Q: What does PBE+D3(BJ) give for ordered In<sub>0.5</sub>Ga<sub>0.25</sub>Al<sub>0.25</sub>P in R3m?
A: The energy of formation is -0.35 eV/atom.